Calculated properties

the product complex of the vapor-phase ligand redistribution WO₂Cl₂ + Zn(C₂H₅)₂ → WO₂(C₂H₅)Cl + Zn(C₂H₅)Cl (in the singlet electronic state) was studied in PW6B95-D3(BJ)//ωB97X-D3(BJ) (remark: not checked against measurements), where its enthalpy at 298 K with respect to the infinitely separated reactants equals -113.7 kJ/mol.
Within PBE0-D3(BJ)//ωB97X-D3(BJ), a reaction intermediate (TiBr₄ + SiF₂ → Ti(SiBrF₂)Br₃, insertion, gas phase) (singlet state, after bond formation but before bond cleavage) (remark: not checked against measurements) is found to have an enthalpy at 298 K with respect to the infinitely separated reactants of -52.1 kJ/mol.
the reactant complex of the gas-phase oxidative addition RhCp(CO) + H2O → RhHCp(OH)(CO) (in the singlet electronic state) was studied in r2SCAN-D4//ωB97X-D3(BJ) (remark: not checked against measurements), where its enthalpy at 298 K with respect to the infinitely separated reactants equals -79.1 kJ/mol.
the reactant complex of the gas-phase ligand exchange Pt(CH3)2(cod) + AlCl3 → Pt(CH3)(cod)Cl + Al(CH3)Cl2 (singlet; cod: 1,5-cyclooctadiene) was studied in PW6B95-D3(BJ)//ωB97X-D3(BJ) (remark: not checked against measurements), where its enthalpy at 298 K with respect to the infinitely separated reactants equals -111.8 kJ/mol.
Within PBE0-D3(BJ)//ωB97X-D3(BJ), the reactant complex of the gas-phase ligand exchange Mo(CH2CHCH2)Cp(CO)2 + AlCl3 → MoCpCl(CO)2 + Al(CH2CHCH2)Cl2 (in the singlet electronic state) (remark: not checked against measurements) is found to have an enthalpy at 298 K with respect to the infinitely separated reactants of -103.4 kJ/mol.
the reactant complex of the gas-phase reaction MoF6 + cyclo[NHSiH2NHSiH2] → Mo(cyclo[NSiH2NHSiH2])F5 + HF (singlet; second reactant: a molecular model of a silazane ring of two Si; surface modeled: silicon nitride) was studied in r2SCAN-D4//ωB97X-D3(BJ) (remark: not checked against measurements; a structure keeps a stray imaginary mode), where its enthalpy at 298 K with respect to the infinitely separated reactants equals -33.0 kJ/mol.
Within PW6B95-D3(BJ)//ωB97X-D3(BJ), the reactant complex of the gas-phase reaction Si(CH3)3(NHSi(CH3)3) + Si(O)(OSiH3)2 → Si(CH3)3(NHSi(OSiH3)2(OSi(CH3)3)) (singlet; second reactant: a molecular model of a silanone, which is an Si=O; surface modeled: silica) (remark: not checked against measurements) is found to have an enthalpy at 298 K with respect to the infinitely separated reactants of -152.4 kJ/mol.
an intermediate of the gas-phase ligand exchange Cu(hfac)(vtms) + AlH3 → CuH(vtms) + AlH2(hfac) (singlet, with both the old and the new bonds; hfac: hexafluoroacetylacetonate, vtms: vinyltrimethylsilane, SiC5H12) was studied in PBE0-D3(BJ)//ωB97X-D3(BJ) (remark: not checked against measurements), where its enthalpy at 298 K with respect to the infinitely separated reactants equals -145.0 kJ/mol.
the reactant complex of the gas-phase addition Ta((CH3)3CN)(N(CH3)2)3 + NH3 → Ta((CH3)3CNH)(N(CH3)2)3(NH2) (in the singlet electronic state) was studied in r2SCAN-D4//ωB97X-D3(BJ) (remark: not checked against measurements), where its enthalpy at 298 K with respect to the infinitely separated reactants equals -29.0 kJ/mol.
the reactant complex of the gas-phase abstraction Ru(EtCp)2 + CH3 → Ru(cyclo[C(CHCH3)CHCHCHCH])(EtCp) + CH4 (doublet) was studied in PBE0-D3(BJ)//ωB97X-D3(BJ) (remark: not checked against measurements), where its enthalpy at 298 K with respect to the infinitely separated reactants equals -5.7 kJ/mol.
an intermediate of the gas-phase silylation Pt(CH3)2(cod) + SiH4 → Pt(SiH3)(CH3)(cod) + CH4 (singlet, whose only reacting bonds are the old Pt-C and the new Pt-Si; cod: 1,5-cyclooctadiene) was studied in ωB97M-V//ωB97X-D3(BJ) (remark: not checked against measurements), where its enthalpy at 298 K with respect to the infinitely separated reactants equals 5.4 kJ/mol.
Within PBE0-D3(BJ)//ωB97X-D3(BJ), a gas-phase ligand-exchange intermediate (reactants MoOCl₃ + AlI₃, products MoOCl₂I + AlClI₂) (doublet, with both the old and the new bonds) (remark: not checked against measurements) is found to have an enthalpy at 298 K with respect to the infinitely separated reactants of -120.0 kJ/mol.
Within PW6B95-D3(BJ)//ωB97X-D3(BJ), the complex of TiF₃ with SiH₃F produced in the gas-phase abstraction reaction between TiF₄ and SiH₃ (doublet state) (remark: not checked against measurements) is found to have an enthalpy at 298 K with respect to the infinitely separated reactants of -125.0 kJ/mol.
Within PBE0-D3(BJ)//ωB97X-D3(BJ), the reactant complex of the gas-phase reaction Ru(C2H5)Cp(CO) + Si(OH)(OSiH3)3 → RuH(OSi(OSiH3)3)(C2H5)Cp(CO) (singlet; second reactant: a molecular model of a lone silanol; surface modeled: silica) (remark: not checked against measurements) is found to have an enthalpy at 298 K with respect to the infinitely separated reactants of -47.1 kJ/mol.
Within PBE0-D3(BJ)//ωB97X-D3(BJ), the complex formed between IrH(CO)₄ and OH prior to the gas-phase abstraction yielding Ir(CO)₄ and H₂O (doublet state) (remark: not checked against measurements; strong spin-orbit coupling is left out) is found to have an enthalpy at 298 K with respect to the infinitely separated reactants of -39.8 kJ/mol.
the reactant complex of the gas-phase abstraction Mo(N(CH3)2)4 + H → Mo(CH3NCH2)(N(CH3)2)3 + H2 (doublet state) was studied in r2SCAN-D4//ωB97X-D3(BJ) (remark: not checked against measurements), where its enthalpy at 298 K with respect to the infinitely separated reactants equals -172.4 kJ/mol.
the initial complex formed by CuCl and SiHCl₃ en route to Cu(SiCl₃) and HCl via gas-phase silylation (in the singlet electronic state) was studied in ωB97M-V//ωB97X-D3(BJ) (remark: not checked against measurements), where its enthalpy at 298 K with respect to the infinitely separated reactants equals -74.0 kJ/mol.
Within PW6B95-D3(BJ)//ωB97X-D3(BJ), the product complex of the vapor-phase ligand redistribution NbF₅ + Al(CH₃)₂Cl → NbClF₄ + Al(CH₃)₂F (in the singlet electronic state) (remark: not checked against measurements) is found to have an enthalpy at 298 K with respect to the infinitely separated reactants of -133.4 kJ/mol.
the product complex of the gas-phase ligand exchange Al(N(CH3)2)3 + BH3 → AlH(N(CH3)2)2 + BH2N(CH3)2 (in the singlet electronic state) was studied in PW6B95-D3(BJ)//ωB97X-D3(BJ) (remark: not checked against measurements), where its enthalpy at 298 K with respect to the infinitely separated reactants equals -244.6 kJ/mol.
Within PBE0-D3(BJ)//ωB97X-D3(BJ), an intermediate of the gas-phase reaction Ru(C2H5)Cp(CO)2 + SiCl(OSiH3)3 → RuCpCl(CO)2 + Si(OSiH3)3(CH2CH3) (singlet, whose only reacting bonds are the old Ru-C and the new Si-C; second reactant: a molecular model of a chloride; surface modeled: silica) (remark: not checked against measurements) is found to have an enthalpy at 298 K with respect to the infinitely separated reactants of 115.0 kJ/mol.
Within r2SCAN-D4//ωB97X-D3(BJ), the reactant adduct in the vapor-phase protolysis step ZrCl₄ + CH₃OH → Zr(CH₃O)Cl₃ + HCl (in the singlet electronic state) (remark: not checked against measurements) is found to have an enthalpy at 298 K with respect to the infinitely separated reactants of -74.2 kJ/mol.
the product complex of the gas-phase ligand exchange Cu(iPr-amd) + AlCl3 → CuCl + Al(iPr-amd)Cl2 (singlet; iPr-amd: N,N'-diisopropylacetamidinate) was studied in ωB97M-V//ωB97X-D3(BJ) (remark: not checked against measurements), where its enthalpy at 298 K with respect to the infinitely separated reactants equals -301.8 kJ/mol.
the product complex of the vapor-phase ligand redistribution RhCl(PF₃)₂ + AlH₃ → RhH(PF₃)₂ + AlH₂Cl (in the singlet electronic state) was studied in PW6B95-D3(BJ)//ωB97X-D3(BJ) (remark: not checked against measurements), where its enthalpy at 298 K with respect to the infinitely separated reactants equals -280.3 kJ/mol.
an intermediate of the gas-phase silylation Ir(acac)(CO)2 + SiH2Cl2 → Ir(SiHCl2)(CO)2 + Hacac (singlet, whose only reacting bonds are the old Ir-O and the new Ir-Si; Hacac: acetylacetone (enol), acac: acetylacetonate) was studied in ωB97M-V//ωB97X-D3(BJ) (remark: not checked against measurements), where its enthalpy at 298 K with respect to the infinitely separated reactants equals -62.1 kJ/mol.